Simulation summary

HSE06 run on VPd2Ni (space group P4/mmm) finished: bulk modulus B = 196 GPa
PBEsol run on Ti2InN (space group R-3m) (remark: without LO-TO splitting) finished: maximum zone-center phonon frequency (no LO-TO splitting) = 601 cm-1
r2SCAN+rVV10 run on B19 TiAu (space group Pmma, orthorhombic), +1.5% biaxial strain in the (001) plane finished: magnetization M = 0.58 μB/atom
MS-B86bl run on MgCd4Se2Te3 (space group I-4m2) finished: conduction-band effective mass = 0.10 m_0
PBEsol run on Mo1 S5 Se3 W3 (space group P3m1, trigonal) finished: computed band gap = 0.61 eV
HSE06 run on Au1 Cu1 I4 Rb1 Tl1 (space group C2, monoclinic) finished: computed band gap = 3.73 eV
OFR2 run on Ag1 In1 Ni4 (space group Cmmm, orthorhombic) finished: computed band gap = 0.00 eV
PET-OMAD-S+D3(BJ) (machine-learned potential) run on ordered In0.8Ga0.2P (space group Imm2, orthorhombic) finished: Debye temperature derived from elastic moduli = 299.8 K
r2SCAN run on C1 N2 Nb1 Ta2 (space group Cm, monoclinic) finished: average volume per atom = 11.0 A^3/atom
r2SCAN run on As1 Ga1 In1 Sb1 (space group Pmm2, orthorhombic) finished: lowest zone-centre optic mode frequency (negative when imaginary) = 35.85 cm-1
AK13 run on rocksalt BaO (space group Fm-3m, cubic), +1% biaxial strain in the (110) plane, other dimensions held finished: computed band gap = 3.55 eV; vs observed: unstrained BaO (Fm-3m): band gap 3.8 eV
OFR2 run on La1 Na1 Te2 (space group R-3m, rhombohedral) finished: computed direct gap E_g,dir = 2.283 eV
r2SCAN run on Mg2BeTe3 (space group Cc) finished: formation energy = -0.83 eV per atom
HSE06 run on Cd1 Hg1 Se2 Te2 Zn2 (space group P2, monoclinic) finished: highest zone-center phonon frequency of the computed cell = 186.4 cm-1, mixing enthalpy with respect to P-42m CdHgZn2Se4 and P-42m CdHgZn2Te4 = 17.17 meV atom⁻¹
PET-MAD-S 1.6 (machine-learned potential) run on Cs3 Li2 P2 Rb1 (space group Pm, monoclinic) finished: formation energy = -0.45 eV per atom
PBEsol run on Ba2 Br5 (space group Ibam, orthorhombic), -1.5% biaxial strain in the (001) plane finished: average volume per atom = 30.6 A^3/atom
r2SCAN-L run on S3 Se1 Ta1 Ti1 (space group P3m1, trigonal) finished: mean density of states in a window of roughly ±0.2 eV centred on E_F = 0.423 states/eV per atom
PET-OMAD-S (machine-learned potential) run on Ba1 Mg2 Pt1 Si1 (space group I4mm, tetragonal) finished: shear modulus (VRH average) = 25.33 GPa, VRH Young's modulus = 66.08 GPa, elastic tensor component C11 = 91.24 GPa, elastic tensor component C12 = 28.00 GPa, elastic tensor component C13 = 44.73 GPa, elastic tensor component C33 = 92.31 GPa
HSE06 run on FeRh2Sb (space group I4/mmm) finished: computed band gap = 0.00 eV
r2SCAN+D3(BJ) run on SiBiS3 (space group P-31m) (remark: without LO-TO splitting) finished: maximum zone-center phonon frequency (no LO-TO splitting) = 587 cm-1
MACE-MPA-0 (machine-learned potential) run on Ni2CuAl (space group Fm-3m) (remark: without LO-TO splitting) finished: maximum zone-center phonon frequency (no LO-TO splitting) = 300 cm-1
PBEsol run on Al2 Mg1 O6 Zn2 (space group R3m, rhombohedral) finished: bulk modulus B = 171 GPa
HISS run on B4 N3 P1 (space group P3m1, trigonal) finished: mean density of states in a window of roughly ±0.2 eV centred on E_F = 0.025 states/eV per atom
optPBE-vdW run on Ge2 N8 Si1 Sn3 (space group R3m, rhombohedral) finished: average volume per atom = 11.7 A^3/atom